DFT results

Within optB86b-vdW, ZrCo₂Si₂(100) in I4/mmm (5.6 Å thick film) is found to have a work function of 4.6 eV. NiCoRu(001) in P2₁/m (12.3 Å thick film) was studied in DFT (PBEsol), where its calculated band gap equals 0.0 eV. AuCu3-type In₃Sc(111) (12.9 Å thick film) was studied in DFT-LDA, where its density of states within about 0.2 eV of the Fermi level equals 0.567 states/eV per atom. InAlN2 in Pmc21 was studied in DFT (PBEsol), where its lattice constant a equals 3.297 Å, its lattice constant b equals 5.758 Å, its lattice constant c equals 5.377 Å, its density equals 5.525 g/cm³, its mean distance to the nearest neighbour equals 1.960 Å and its shortest distance between two atoms equals 1.891 Å. The (110) surface plane of orthorhombic tridymite (silica) in C222₁ (13.0 Å thick film) was studied in DFT (PBEsol), where its mean distance to the nearest neighbour equals 1.605 Å, its distance between the film's outermost nuclei equals 10.81 Å and its shortest distance between two atoms equals 1.543 Å. When Mg0.5Zn0.5O (alloy) is measured, the band gap is 4.5 eV (film). Within hybrid DFT (HSE06), a neutral O monovacancy in ZnMgO₂ in R3̄m (calculated in a cell of 52 atoms) is found to have a calculated widest gap near the Fermi level of 3.004 eV and a calculated gap between filled and empty levels of 3.004 eV. Within DFT (PBEsol), the (001) surface of MgZr2O5 in Cmcm (15.6 Å film) is found to have an ionization energy of 5.4 eV. Within r²SCAN+D4, AlSrSi(112̄0) in P6̄m2 (4.2 Å thick film) (remark: doubtful) is found to have a density of states within about 0.2 eV of the Fermi level of 1.093 states/eV per atom. Within DFT (PBEsol), CdZnO2 in R3m is found to have a lattice constant a of 3.359 Å and a lattice constant c of 17.01 Å. Si₃CGe₂(100) in I4̄m2 (3.6 Å thick film) was studied in DFT (PBE), where its mean distance to the nearest neighbour equals 2.100 Å, its distance between the film's outermost nuclei equals 5.775 Å and its shortest distance between two atoms equals 1.811 Å. A Mg dopant on an Au site in BeAuSb in Cmc2₁ (1 out of 8) was studied in DFT (PBEsol), where its substitution energy equals 0.0 eV. A Ga dopant on a Si site (next to 1 Hf, 2 Si, 4 Ti and 2 Zr) in Ti₂ZrHfSi₄ in P1̄ (1 out of 16) was studied in PET-OMat-S (machine-learned potential), where its substitution energy equals 0.5 eV. A neutral Ca monovacancy in a sheet of CuCa₂O₂Br₂ (28-site supercell, all Δμ = 0 relative to the elemental phases) was studied in DFT (PBEsol), where its formation energy equals 6.3 eV. Within DFT (PBEsol), a film with its surfaces parallel to the (110) planes of iron monoaluminide (t ≈ 8 Å, outermost Al atoms replaced with Ti) is found to have a calculated band gap of 0.0 eV. Within PET-MAD-S 1.6 (machine-learned potential), Al₃CuAg in P3m1 is found to have a bulk modulus of 98 GPa. GaInSeTe in R3m was studied in PET-OMAD-S+D3(BJ) (machine-learned potential), where its shear modulus (Hill average) equals 20.10 GPa, its Young's modulus (Hill average) equals 50.51 GPa, its elastic constant C11 equals 74.13 GPa, its elastic constant C12 equals 24.35 GPa, its elastic constant C13 equals 16.72 GPa and its elastic constant C33 equals 53.34 GPa.